DFT results

When Ru at the Σ9 (114)[1-10] symmetric tilt grain boundary in bcc W (substituting for W, 1.17 solute atoms per nm²) is calculated with PBEsol with spin–orbit coupling + Landauer transport (remark: the same calculation in r2SCAN missed its lab check on pure metals' clean boundaries; may not be converged), the specific resistance added to the clean boundary's is 0.030 fΩ m², the specific resistance is 1.62 fΩ m², the mean electron reflection probability is 56.7 % and the Landauer conductance per area is 0.3492 ×10¹⁵ S/m².